{"formula": "double perovskite Ba₂CaTeO₆", "case": "substitutional nitrogen impurity at the oxygen site (N(O))", "xc": "r2SCAN with HSE06 band edges", "number of unpaired spins in charge state +1": 2, "number of unpaired spins in charge state 0": 1, "number of unpaired spins in charge state -1": 0.00}
{"formula": "Ba₃Sn₂O₇", "sg": "I4/mmm, tetragonal", "case": "neutral vacancy on the oxygen sublattice (V(O)), Wyckoff position 2b (0, 0, 0.5), in the O-rich limit", "xc": "DFT-r2SCAN", "formation energy before relaxation [eV]": 4.65, "net moment change [μ_B]": 0.0}
{"formula": "SrFe₂P₂(001)", "sg": "I4/mmm, tetragonal", "case": "terminated by half a plane of Sr, with P beneath", "xc": "DFT-r2SCAN", "direction-averaged surface stress (tensile positive) [N/m]": 0.3}
{"formula": "bixbyite Sc₂O₃", "case": "Naᵢ migration, +1 charge state", "xc": "DFT-r2SCAN", "remark": "this method missed its lab check", "energy barrier for migration in three dimensions [eV]": 1.57}
{"formula": "diamond (C)", "case": "(110) surface, C-terminated, with C beneath, from the bulk band edges", "xc": "DFT-HSE06", "valence band maximum below the vacuum level [eV]": 6.85, "experiment": "C (diamond, Fd-3m): ionisation energy = 6.02 eV (single crystal, photoelectric threshold, type IIb, photoemission)"}
{"formula": "MgTi₂O₂(PO₄)₂", "sg": "P2₁/c, monoclinic", "case": "vacancy on the titanium sublattice (V(Ti))", "xc": "r2SCAN with HSE06 band edges", "charge-state transition level (−1/−2) referenced to the VBM [eV]": 2.52, "charge-state transition level (−1/−2) under the CBM [eV]": 2.54, "charge-state transition level (−2/−4) referenced to the VBM [eV]": 2.93, "charge-state transition level (−2/−4) under the CBM [eV]": 2.13}
{"formula": "BaPdSi3", "sg": "I4mm", "case": "(001) surface, ending in Ba over Si", "xc": "DFT-r2SCAN", "vacuum work function [eV]": 2.06}
{"formula": "monoclinic ZrO₂", "sg": "P2₁/c, monoclinic", "case": "substitutional niobium impurity at the zirconium site neighboring a substitutional magnesium impurity at the zirconium site (Nb(Zr)–Mg(Zr))", "xc": "DFT-r2SCAN", "remark": "the host may rearrange around Mg_Zr–Nb_Zr(+1)", "E_b for Mg(Zr)⁰ + Nb(Zr)⁺¹ ⇌ (Mg(Zr)-Nb(Zr))⁺¹ (positive if bound) [eV]": 0.13}
{"formula": "ScAlTeO₆", "sg": "P3̄1c, trigonal", "case": "vacancy on the tellurium sublattice (V(Te))", "xc": "DFT-HSE06", "remark": "further charges may be stable", "charge-state transition level (−2/−4) referenced to the VBM [eV]": 3.12, "charge-state transition level (−2/−4) under the CBM [eV]": 2.18, "charge-state transition level (−4/−6) referenced to the VBM [eV]": 3.71, "charge-state transition level (−4/−6) under the CBM [eV]": 1.58}
{"formula": "stannite-type Cu₂CdSnSe₄(001)", "case": "terminated by half a plane of Cu, with 2 Se beneath", "xc": "DFT-r2SCAN", "direction-averaged surface stress (tensile positive) [N/m]": 0.1}
{"formula": "YPtAs(101̄4)", "sg": "P6₃/mmc, hexagonal", "case": "PtAs-terminated, with PtAs and 4 Y beneath", "xc": "DFT-r2SCAN", "surface energy σ [J/m2]": 1.10}
{"formula": "Heusler Pd2TiSn", "sg": "Fm-3m", "case": "(111) surface, ending in Ti over Pd", "xc": "DFT-r2SCAN", "vacuum work function [eV]": 3.61}
{"formula": "HoVO4", "sg": "I41/amd", "case": "(101) surface, ending in Ho over 2 O, from the bulk band edges", "xc": "DFT-r2SCAN", "remark": "4f levels left out", "CBM depth below vacuum [eV]": 2.78}
{"formula": "zincblende MgS", "case": "vacancy on the magnesium sublattice (V(Mg))", "xc": "r2SCAN with HSE06 band edges", "number of unpaired spins in charge state -1": 1, "number of unpaired spins in charge state -2": 0.00}
{"formula": "ordered Mg₀.₅Cd₀.₅Te", "sg": "P3m1, trigonal", "case": "native cadmium interstitial (Cdᵢ), defect formation energy minimized over growth conditions", "xc": "r2SCAN+rVV10 with HSE06 band edges", "remark": "further charges may be stable", "ΔH_f (E_F = E_VBM + E_g/2) [eV]": 1.41}
{"formula": "orthorhombic perovskite BaTiO₃", "case": "substitutional niobium impurity at the titanium site (Nb(Ti))", "xc": "r2SCAN with HSE06 band edges", "remark": "further charges may be stable; By its imaginary polar vibration the perfect crystal would distort at 0 K, and these numbers are for the undistorted form", "number of unpaired spins in charge state +1": 0.00, "number of unpaired spins in charge state 0": 1}
{"formula": "TbMo₆S₈(112̄0)", "sg": "R3̄, rhombohedral", "case": "terminated by half a plane of S, with half a plane of S and Mo beneath", "xc": "DFT-r2SCAN", "surface energy σ [J/m2]": 0.57}
{"formula": "ordered In₀.₂Al₀.₈Sb(010)", "sg": "Imm2, orthorhombic", "case": "AlSb-terminated, with AlSb, AlSb and AlSb beneath, from the bulk band edges", "xc": "DFT-HSE06", "valence band maximum below the vacuum level [eV]": 5.06}
{"formula": "C₁₂H₁₂HoNaO₁₂(001)", "sg": "C222₁, orthorhombic", "case": "terminated by 2 H (out of CH₂), with O, O, O, C (out of CH₂) and H beneath", "xc": "r2SCAN+rVV10", "surface energy σ [J/m2]": 0.45}
{"formula": "NdNiAl(0001)", "sg": "P6̄2m, hexagonal", "case": "Ni₂Al₃-terminated, with Nd₃Ni beneath", "xc": "DFT-r2SCAN", "vacuum work function [eV]": 4.53}
{"formula": "CeGdGa₂I₂", "sg": "P3m1, trigonal", "xc": "r2SCAN+rVV10", "exfoliation energy normalised by in-plane area [meV/Å^2]": 14.3, "energy cost per atom of exfoliating a layer [meV per atom]": 37, "work function difference ΔΦ between the two faces of the monolayer [eV]": 0.02, "geometric thickness of one layer (without vdW radii) [Å]": 8.27}
{"formula": "hexagonal delafossite YCuO₂(101̄0)", "case": "CuO₂-terminated, with 2 Y beneath, from the bulk band edges", "xc": "DFT-r2SCAN", "valence band maximum below the vacuum level [eV]": 5.10}
{"formula": "B2 MgAu(110)", "case": "MgAu-terminated, with MgAu beneath", "xc": "DFT-r2SCAN", "outward relaxation of surface Mg atoms relative to the slab center [Å]": 0.01, "outward relaxation of surface Au atoms relative to the slab center [Å]": -0.11}
{"formula": "MnCu₄Sn(110)", "sg": "F4̄3m, cubic", "case": "terminated by half a plane of Cu, with MnCu₂Sn beneath", "xc": "DFT-r2SCAN", "outward relaxation of surface Cu atoms relative to the slab center [Å]": -0.26}